A Znᵢ center in SnGe₃Te₄ [R3m] was studied in r2SCAN+rVV10, against HSE06's band edges, where its defect's donor level, below the conduction-band bottom equals 0.20 eV and its defect's deepest level, from the nearer band edge equals 0.03 eV.

The (301) surface of intermetallic Ba₃Sn₂ [P4/mbm] was studied in r2SCAN+rVV10, where its surface energy equals 0.59 J/m².

Within r²SCAN, MnNiSi (manganese nickel silicide) [Pnma] is found to have a shear modulus of 89 GPa and a Young's modulus of 224 GPa.

Within r²SCAN, the (110) surface of Fe9Co7 [Pm-3m] (remark: on the Fe5Co3 side of (110), O next to Fe, H to Co and Fe) is found to have a barrier to splitting adsorbed H2O in r2SCAN of 0.55 eV, an energy of H2O's fragments side by side in r2SCAN of -1.87 eV and a transition-state energy for splitting H2O in r2SCAN of -0.043 eV.

A Clᵢ center in Zr₃O (zirconium oxide) [R3̄c] was studied in r²SCAN, where its binding energy of one added Cl atom equals 0.35 eV, its volume that one added Cl atom takes up equals 14.5 Å³ and its change of the cell's net moment with one Cl atom added equals 0.00 μB.

Within r²SCAN, AgMg2AlSe4 [I-42m] is found to have a net magnetic moment of 0.00 μB per atom.

A Hᵢ center in Hg₂Cd₂ZnSe₅ (mercury cadmium zinc selenide) [I4̄m2] was studied in a hydrogen-like model (on r2SCAN+rVV10's band mass) (remark: a hydrogen-like estimate), where its defect's deepest level, from the nearer band edge equals 0.00 eV and its defect's donor level, below the conduction-band bottom equals 0.00 eV.

intermetallic Sc₃MgAl [Cmcm] was studied in r2SCAN+rVV10, where its net magnetic moment equals 0.00 μB per atom.

Within r²SCAN, the (100) surface of HfZr₄O (hafnium zirconium oxide) [C2/c] is found to have a surface energy of 1.90 J/m².

Within DD-r2SCANH with spin-orbit coupling, Li₂In₂SiS₆ [Cc] is found to have an excess of the least direct gap over the band gap by DD-r2SCANH of 0.00 eV.

Within r²SCAN, intermetallic Hf₂NiAl₃ [P6₃/mmc] is found to have a root-mean-square Fermi velocity of 3.05 10⁵ m/s, a plasma frequency along a of 2.56 eV, a plasma frequency along b of 2.56 eV and a plasma frequency along c of 4.15 eV.

Sc3AlTiGe3O14 [Cm] (no spin) was studied in r²SCAN, where its volume equals 10.0 Å³ per atom.

Within r2SCANh, Mg₃₂C₁₅As [Im3̄m] is found to have a volume of 13.7 Å³ per atom.

Ca₂PbGe₂ (calcium lead germanide) [P4/mbm] was studied in r²SCAN, where its density equals 5.63 g/cm³, its energy above competing phases equals 21 meV/atom, its cohesive energy equals 3.55 eV/atom and its states at Fermi level equals 0.45 per eV per atom.

dmitryivanovite (monocalcium aluminate) was studied in r²SCAN, where its hole self-trapping energy equals 1.367 eV and its depth of the self-trapped hole's level equals 3.14 eV.

Within r2SCAN+rVV10, Ba₂WO₅ (barium tungsten oxide) [Pnma] is found to have a net magnetic moment of 0.00 μB per atom.

The (211) surface of magnesium niobate [Pbcn] was studied in r2SCAN+rVV10, where its surface energy equals 1.31 J/m².

Within HSE06, Ba₄Nb₂WO₁₂ (barium niobium tungsten oxide) [R3m] is found to have a theoretical least direct gap of 4.18 eV.

silver iodide [F4̄3m] was studied in DD-r2SCANH with spin-orbit coupling, where its excess of the least direct gap over the band gap by DD-r2SCANH equals 0.00 eV.

Within r²SCAN, Pt₅SnSi (platinum tin silicide) [P4/mmm] is found to have a shear modulus of 78 GPa and a Young's modulus of 208 GPa.

Within r²SCAN, TiNbRe2 [Fm-3m] is found to have a bulk modulus of 261 GPa.

The (11-20) surface of HgIn4As4Se [R3m] was studied in RPBE (remark: on (11−20), C next to In, O to As and In), where its barrier to splitting gaseous CO2 in RPBE equals 2.346 eV.

The (401̄) surface of Cu₂HfSe₃ (copper hafnium selenide) [C2/m] was studied in r2SCAN+rVV10, where its surface energy equals 0.46 J/m².

Within r²SCAN, a neutral V_Sc center in intermetallic Sc₃CoIn₂ [P4/mmm] (at the Sc-rich extreme) is found to have a formation energy of 1.48 eV.